HSE06 on r²SCAN geometries gives a Zn atom (bonded to 4 O; 2.30 Å from the defect) at an O vacancy holding one H (charge -1; as H on metal; the missing O was bonded to 2 Ga and 1 Zn; nearest metals In at 2.0 Å, In at 2.1 Å, In at 2.4 Å, Ga at 2.8 Å and Ga at 3.5 Å) in a-InGaZnO$_4$ (remark: such values missed their lab check; a learned potential made the glass; it may ionize in a larger cell; metals trap two of the electrons, and in HSE06 such forms are almost never as stable as charge +1) a ⁶⁷Zn quadrupole coupling constant (C_Q) of 17.5 MHz.
LAK on r²SCAN geometries gives a Zn atom (bonded to 4 O at 1.94 to 2.00 Å) in a-InZnO (In:Zn = 1:3) (defect-free, melt-quenched sample 3) (remark: such values missed their lab check; a learned potential made the glass) a ⁶⁷Zn quadrupole coupling constant (C_Q) of 17.3 MHz.